First-principles data

[r2SCANh] BeCdGe2As4 in I-4: total magnetic moment per atom = 0.0 μB per atom
[r2SCAN+U] Mg2MnF6 in P-31m (remark: the magnetic order is undecided): total magnetic moment per atom = 0.0 μB per atom
[r2SCAN] Sc4Mn4Si7 in I4/mmm: total magnetic moment per atom = 0.0 μB per atom
[r2SCAN] InSiSe3 in P-31m: total magnetic moment per atom = 0.0 μB per atom
[r2SCAN] Zn3MnS4 in P-4m2: total magnetic moment per atom = 0.0 μB per atom
[r2SCAN] MgScAlO4 in R3m: total magnetic moment per atom = 0.0 μB per atom
[r2SCAN] Fe4Ti2O9 in P1: total magnetic moment per atom = 0.5 μB per atom
[r2SCAN] Sc3MgCo2 in P4/mmm: total magnetic moment per atom = 0.2 μB per atom
[r2SCAN] IrSb2 in P21/c: total magnetic moment per atom = 0.0 μB per atom
[r2SCAN] Na3AlH6 in P21/c: total magnetic moment per atom = 0.0 μB per atom
[r2SCAN] Gd4CoCd in F-43m: total magnetic moment per atom = 0.0 μB per atom
[r2SCAN] Sr2Ta2O7 in P21/c: total magnetic moment per atom = 0.0 μB per atom
[HSE06] Ca4CdS5 in R3m: total magnetic moment per atom = 0.0 μB per atom
[r2SCAN] CuPt-ordered Ga2AsP in R3m: total magnetic moment per atom = 0.0 μB per atom
[r2SCAN] MgBeSe2 in I-42d: total magnetic moment per atom = 0.0 μB per atom
[r2SCAN] Fe5Co4Ge in R-3m: total magnetic moment per atom = 2.0 μB per atom
[r2SCAN+rVV10] Ag2Ga2Te3Se in C2: total magnetic moment per atom = 0.0 μB per atom
[r2SCAN+rVV10] Cu2ZnSnTe2Se2 in C2: total magnetic moment per atom = 0.0 μB per atom
[r2SCAN] GdPdZn in Pnma: total magnetic moment per atom = 0.0 μB per atom
[r2SCAN] K2PbIn2O6 in Cmcm: total magnetic moment per atom = 0.0 μB per atom
[r2SCAN+rVV10] CuIn3P2Te2 in P-4m2: total magnetic moment per atom = 0.0 μB per atom
[r2SCAN+rVV10] CsNa3P4O12·4H2O in Imm2: total magnetic moment per atom = 0.0 μB per atom
[r2SCAN] CaGd2O4 in Fd-3m: total magnetic moment per atom = 0.0 μB per atom
[r2SCAN] HfZn3Ga3 in P4/mmm: total magnetic moment per atom = 0.0 μB per atom
[r2SCAN] BaZn2O3 in Cmc21: total magnetic moment per atom = 0.0 μB per atom
[r2SCAN] ScMn2B in Cmcm: total magnetic moment per atom = 0.0 μB per atom
[r2SCAN] Ta5GaB2 in I4/mcm: total magnetic moment per atom = 0.0 μB per atom
[r2SCAN+rVV10] YAlS3 in Ama2: total magnetic moment per atom = 0.0 μB per atom
[rev-vdW-DF2] Sn5Te6 in R-3m: total magnetic moment per atom = 0.0 μB per atom
[r2SCAN] Sc2NbNi9 in P63/mmc: total magnetic moment per atom = 0.0 μB per atom
[r2SCAN] PrPdBi in F-43m (remark: 4f moments left out): total magnetic moment per atom = 0.0 μB per atom
[r2SCAN] Mn5Ni8Sn3 in R-3m: total magnetic moment per atom = 1.4 μB per atom